Calculated properties

Ba4Hf3O10 (space group I4/mmm), +1.5% shear strain between [100] and [001]; vdW-DF2; energy relative to the unstrained cell 0.723 meV/atom; shear stress 0.941 GPa
tetragonal ordered Ga0.25Al0.75N (space group P-4m2, tetragonal), biaxial ε_∥ = +2%, (100) plane; PBEsol; energy relative to the unstrained cell 11.31 meV/atom; mean in-plane stress, positive in tension 8.417 GPa
alpha-lithium oxide, (110) plane strained biaxially by -4.5%, remaining dimensions unchanged; r²SCAN; energy relative to the unstrained cell 29.62 meV/atom; mean in-plane stress, positive in tension -13.41 GPa
KGaSnS4 (space group I-4), -1.5% biaxial strain in the (001) plane; PET-MAD-S 1.6 (machine-learned potential); energy relative to the unstrained cell 1.737 meV/atom; mean in-plane stress, positive in tension -0.661 GPa
Ge3Si5 (space group P-4m2), +2.4% biaxial strain in the (110) plane; PET-OMat-S (machine-learned potential); energy relative to the unstrained cell 10.48 meV/atom; mean in-plane stress, positive in tension 3.200 GPa
hexagonal germanium carbide (GeC) (space group P-6m2, hexagonal), (0001) plane strained biaxially by -3%, remaining dimensions unchanged; TM; energy relative to the unstrained cell 36.07 meV/atom; mean in-plane stress, positive in tension -16.60 GPa
monoclinic ordered CaIn1.5Ga0.5Te4 (space group Pm, monoclinic), (010) plane strained biaxially by +3.6%, remaining dimensions unchanged; PET-OMat-S (machine-learned potential); energy relative to the unstrained cell 14.46 meV/atom; mean in-plane stress, positive in tension 1.607 GPa
Rh (space group P63/mmc), -2% biaxial strain in the (0001) plane; PET-OMat-S (machine-learned potential); energy relative to the unstrained cell 18.54 meV/atom; mean in-plane stress, positive in tension -11.13 GPa
Ag2HgGeS3Te (space group Cm), +3% biaxial strain in the (001) plane, other dimensions held; PBEsol; energy relative to the unstrained cell 13.51 meV/atom; mean in-plane stress, positive in tension 2.848 GPa
cubic GaIr2Sc (space group Fm-3m, cubic), biaxial ε_∥ = +1%, (110) plane; SevenNet-l3i5 (machine-learned potential); energy relative to the unstrained cell 2.363 meV/atom; mean in-plane stress, positive in tension 2.400 GPa
rock-salt ZrN (space group Fm-3m), +6.75% shear strain between [001] and [110]; optPBE-vdW (remark: doubtful); energy relative to the unstrained cell 18.47 meV/atom
calcite-type GaBO3 (space group R-3c), +1.6% uniaxial strain along [0001]; LDA; energy relative to the unstrained cell 1.577 meV/atom; uniaxial stress, positive in tension 3.769 GPa